MS1 gives Mg$_4$Y$_3$Cu$_2$(001) surface in C2/m (thickness t = 7.6 Å) an electron work function of 3.14 eV.

r2SCAN meta-GGA predicts that RhPt2 in I4/mmm has an electronic DOS in a window of about ±0.4 eV centered on the Fermi energy of 1.550 states/eV per atom.

WC gives the (010) surface of GaAlAsSb in Pmc21 (21.6 Å film) an electron affinity χ of 4.38 eV.

mBEEF gives a vanadium substitutional on titanium (site 2 of 2) in Ti$_4$GaC$_2$Se in P$\bar{6}$m2 (1 in every 16 substituted) an electronic DOS in a window of about ±0.4 eV centered on the Fermi energy of 0.337 states/eV per atom.